Calculated properties

Calculations on the (001) facet of Mo in Im-3m (film 7.9 angstroms in thickness) with PBE yield a vacuum work function of 3.9 eV. When it is measured, the work function is 4.5 eV (single crystal, (001) face, thermionic emission).
With LDA, we obtain for a freestanding sheet of Pt3SSe2Te3 in P3m1 (thickness 1 layer) (remark: doubtful) a vacuum work function of 5.3 eV.
With PBEsol, we obtain for the (111) facet of antifluorite Be2B (film 13.2 angstroms in thickness) a vacuum work function of 4.5 eV.
Calculations on the (100) facet of TiNbO4 in Cmmm (film 6.6 angstroms in thickness) with optB86b-vdW+U yield a vacuum work function of 4.7 eV.
With r²SCAN, we obtain for the (010) facet of HfTi3N2 in Amm2 (film 3.5 angstroms in thickness) a vacuum work function of 3.8 eV.
With PBE+D3(BJ), we obtain for a freestanding sheet of Nb2S3Te in Pmn21 (thickness 1 layer) (remark: doubtful) a vacuum work function of 5.7 eV.
Calculations on the (110) facet of VNiSi in F-43m (film 5.7 angstroms in thickness) with PBEsol yield a vacuum work function of 4.7 eV.
With PBE, we obtain for the (100) surface of YNi2Si2 in I4/mmm (3.9 Å film) a vacuum work function of 4.2 eV.
With PBE, we obtain for the (110) facet of Fe3Co2Ni in P4/mmm (film 4.1 angstroms in thickness) a vacuum work function of 4.8 eV.
With r²SCAN+D3(BJ)-ATM, we obtain for the neutral Tl vacancy in a sheet of Tl2O (36-site supercell) a vacuum work function of 5.0 eV.
Calculations on the (001) facet of FeSi-type OsSi (film 11.9 angstroms in thickness) with PBE yield a vacuum work function of 4.9 eV.
With PBE, we obtain for the (11-20) facet of NiAs-type CrSb in P63/mmc (film 4.0 angstroms in thickness) a vacuum work function of 5.1 eV.
With PBE, we obtain for the (001) facet of Co2P in Pnma (film 13.1 angstroms in thickness) a vacuum work function of 4.9 eV.
Calculations on the (100) facet of Ba3SrBi2 in Immm (film 8.0 angstroms in thickness) with PBEsol yield a vacuum work function of 1.6 eV.
With PBEsol, we obtain for a (001) thin film of GaAl4 (approximately 12 Å thick, {311} in cubic notation, with zinc replacing the outermost aluminum) a vacuum work function of 4.4 eV.
Calculations on the (10-10) surface of BiPd in P63/mmc (11.1 Å film) with PBE yield a vacuum work function of 4.1 eV.
With LDA, we obtain for the (010) surface of FeNiB2 in Pmn21 (10.1 Å film) (remark: doubtful) a vacuum work function of 4.8 eV.
Calculations on the (0001) facet of YGa3 in P63/mmc (film 9.0 angstroms in thickness) with PBE yield a vacuum work function of 3.6 eV.
Calculations on a (11-20) thin film of MoN (thickness ≈ 9 Å, Nb substituted for the outermost Mo) with PBE yield a vacuum work function of 4.0 eV.
Calculations on the (100) facet of HfZr5N6 in C2/m (film 13.8 angstroms in thickness) with r²SCAN yield a vacuum work function of 2.1 eV.
With PBEsol+D3(BJ), we obtain for a neutral In-on-Te antisite (next to 2 Bi and 1 In) in a sheet of BiIn2SbTe6 (20-atom cell) (remark: doubtful) a vacuum work function of 4.2 eV.
With r²SCAN, we obtain for the (001) facet of C49 ZrSi2 (film 9.2 angstroms in thickness) a vacuum work function of 4.4 eV. In experiments on ZrSi2 (Cmcm), the work function is 3.95 eV.
Calculations on the (100) facet of ThBiSe in P4/nmm (film 10.8 angstroms in thickness) with PBEsol yield a vacuum work function of 3.7 eV.
Calculations on the (100) facet of Y2BiO2 in I4/mmm (film 5.8 angstroms in thickness) with PBE yield a vacuum work function of 3.1 eV.